DFT results

tetragonal AlPd2SrTi [I-4m2]
functional: DFT-r2SCAN
computed E_g: 0.00 eV

Cs2AgAuTiS4 [C222], at 1 GPa
functional: DFT-r2SCAN
computed E_g: 1.54 eV

monoclinic ordered V5In0.5Ga0.5 [C2/m]
functional: SG4
formation energy per atom: -0.04 eV/atom

cubic CoGaMn2 [F-43m], +1.2% biaxial strain in the (001) plane
functional: rSCAN
density of states within about 0.2 eV of the Fermi energy: 0.252 states/eV per atom
⟨v_F⟩: 6.663 10⁵ m/s
spin polarisation of the electronic states near the Fermi level: 67.02 %
maximum site-projected spin moment: 3.619 μ_B
E_strained − E_unstrained: 0.749 meV atom⁻¹
⟨σ_∥⟩ (tension positive): 0.867 GPa

orthorhombic CGe3Si2Sn2 [Amm2], at 8 GPa
functional: DFT-HSE06
computed E_g: 0.00 eV

rhombohedral ordered Mg0.75Zn0.25Se [R-3m]
functional: DFT-HSE06
computed direct band gap: 2.216 eV

tetragonal B2BaC2 [I4/mcm]
functional: DFT-PBEsol
bulk elastic modulus: 126 GPa

tetragonal GeMn2Rh [P4/mmm]
functional: DFT-PBEsol
density of states within about 0.2 eV of the Fermi energy: 0.669 states/eV per atom
⟨v_F⟩: 2.719 10⁵ m/s
spin polarisation of the electronic states near the Fermi level: -24.62 %
G_VRH: 86.92 GPa
isotropic Young's modulus in the Voigt–Reuss–Hill (VRH) scheme: 228.0 GPa
C11: 270.5 GPa